DFT results

[DFT-HSE06] GaSb1−xAsx (x = 0.756) (F-43m, cubic), configurationally random alloy: gaps to the conduction edge at other points (L) = 1.45 eV
[DFT-HSE06] InTaxNb1−xO4 (x = 0.25) (P2/c, monoclinic), configurationally random alloy: gaps to the conduction edge at other points (near k = (0.23, 0, −0.4)) = 4.95 eV, gaps to the conduction edge at other points (zone-boundary point k = (0, 0.5, 0)) = 4.96 eV, gaps to the conduction edge at other points (near k = (0.04, 0.5, −0.13)) = 4.98 eV, gaps to the conduction edge at other points (near k = (0.27, 0.5, −0.36)) = 5.16 eV
[DFT-HSE06] GeSeS (I-42d), random alloy: gaps to the conduction edge at other points (near k = (0.23, 0, 1)) = 2.88 eV, gaps to the conduction edge at other points (zone-boundary point k = (0.5, 0.5, 0)) = 3.05 eV
[DFT-HSE06] Si(S1−xSex)2 (x = 0.889) (Ibam, orthorhombic), configurationally random alloy: gaps to the conduction edge at other points (near k = (0, 1, 0.17)) = 2.80 eV